{"compound": "RbHgF2Br", "space_group": "P21/m", "method": "DFT-PBEsol", "remark": "doubtful", "directionally averaged hole effective mass (harmonic mean) [m_0]": 6.784}
{"compound": "CsLiTiF6", "space_group": "P312, no. 149", "method": "DFT-PBEsol", "directionally averaged hole effective mass (harmonic mean) [m_0]": 2.349, "polycrystalline shear modulus in the Voigt-Reuss-Hill approximation [GPa]": 11.29, "E_VRH [GPa]": 29.50, "C11 [GPa]": 43.83, "C12 [GPa]": 18.48}
{"compound": "K4ZnSb2", "space_group": "R-3m, no. 166", "method": "DFT-PBEsol", "remark": "doubtful", "directionally averaged hole effective mass (harmonic mean) [m_0]": 1.629}
{"compound": "KGaSe2", "space_group": "C2/c, no. 15", "method": "SCAN+rVV10", "directionally averaged hole effective mass (harmonic mean) [m_0]": 1.058}